transition-state theory on r2SCAN+rVV10 run on methyl-terminated OSG (SiCOH) with Me/Si ≈ 0.33 (Si30C10O55H30 cell), reaction Si-O + HBr → Si-Br + H-O of one molecule with one Si-O bond, at a typical Si–O–Si linkage of 137°, breaking bond 1.62 Å, target Si bonded to 4 O, leaving O to 2 Si (remark: not checked against measurements; the glass is a bond-switching model; rough, as the saddle's unstable mode wasn't resolved; the attacked bond doesn't fully break; no tunnelling or back reaction) finished: log10 of the frequency factor in s⁻¹ at 25 °C, zero-point term included = 10.8, log10(k/s⁻¹) at 400 °C, with the molecule already next to the bond = 1.1, log₁₀ k_eff (effective rate per bond in s⁻¹, equilibrium with 1 bar gas, 400 °C) = -6.5, log10 of the frequency factor in s⁻¹ at 400 °C, zero-point term included = 11.6, log10(k/s⁻¹) at 900 °C, with the molecule already next to the bond = 5.9, log₁₀ k_eff (effective rate per bond in s⁻¹, equilibrium with 1 bar gas, 900 °C) = -1.4
transition-state theory on r2SCAN+rVV10 run on amorphous GeS2, reaction S-S + HCl → S-Cl + H-S of one molecule with one S-S bond, at one 2.06 Å bond picked for a low transition state, with the attacked S bonded to 1 S and 1 Ge, and the leaving S to 2 S at an angle of 107° to the bond (remark: not checked against measurements; a learned potential made the glass; the highest of 3 saddles; a higher saddle may lie on the way; no tunnelling or back reaction) finished: log10 of the frequency factor in s⁻¹ at 900 °C, zero-point term included = 12.0
transition-state theory on r2SCAN+rVV10 run on non-crystalline HfSiO4, reaction Hf-O + H2S → Hf-SH + H-O of one molecule with one Hf-O bond, a single 1.97 Å bond, picked for its low product energy, between the attacked Hf (bound to 6 O) and the leaving O (bound to 2 Hf, bond angle 107°) (remark: not checked against measurements; a learned potential made the glass; other bonds change too; includes the molecule's move from another atom, where it may react more easily; the attacked bond doesn't fully break; no tunnelling or back reaction) finished: log10 of the frequency factor in s⁻¹ at 25 °C, zero-point term included = 13.9, log10 of the frequency factor in s⁻¹ at 400 °C, zero-point term included = 13.4, log10 of the frequency factor in s⁻¹ at 900 °C, zero-point term included = 13.3
transition-state theory on r2SCAN+rVV10 run on a-Si:H with 10 at.% H (H12Si108 model), reaction Si-H + HCl → Si-Cl + H2 of one molecule with one Si-H bond, one 1.49 Å Si–H bond picked for a low transition state, attacked Si bonded to H at 1.49 Å and Si at 2.34, 2.36 and 2.37 Å, leaving H bonded to 1 Si (remark: not checked against measurements; a learned potential made the glass; other bonds change too; the highest of 3 saddles; a higher saddle may lie on the way; no tunnelling or back reaction) finished: log10 of the frequency factor in s⁻¹ at 25 °C, zero-point term included = 13.1, log10(k/s⁻¹) at 400 °C, with the molecule already next to the bond = 3.7, log10 of the frequency factor in s⁻¹ at 400 °C, zero-point term included = 12.9, log10(k/s⁻¹) at 900 °C, with the molecule already next to the bond = 7.7, log10 of the frequency factor in s⁻¹ at 900 °C, zero-point term included = 12.9
transition-state theory on r2SCAN+rVV10 run on non-crystalline SrTiO3, reaction Ti-O + H2 → Ti-H + H-O of one molecule with one Ti-O bond, one typical site, d(Ti–O) = 1.74 Å, ∠Ti–O–X = 111°, 127° and 142° to this bond, attacked Ti coordination 5 O, leaving O coordination 1 Ti + 3 Sr (remark: not checked against measurements; a learned potential made the glass; other bonds change too; reducing the cations instead may be far more favourable; includes the molecule's move from another atom, where it may react more easily; the attacked bond doesn't fully break; no tunnelling or back reaction) finished: log10 of the frequency factor in s⁻¹ at 25 °C, zero-point term included = 13.9, log10 of the frequency factor in s⁻¹ at 400 °C, zero-point term included = 13.2, log10 of the frequency factor in s⁻¹ at 900 °C, zero-point term included = 13.0
transition-state theory on r2SCAN+rVV10 run on amorphous SiO2 of low density, reaction Si-O + HCl → Si-Cl + H-O of one molecule with one Si-O bond, at one 1.63 Å bond picked as typical, with the attacked Si bonded to 4 O, and the leaving O to 2 Si at an angle of 127° to the bond (remark: not checked against measurements; the glass is a bond-switching model; rough, as the saddle's unstable mode wasn't resolved; no tunnelling or back reaction) finished: log10 of the frequency factor in s⁻¹ at 900 °C, zero-point term included = 11.2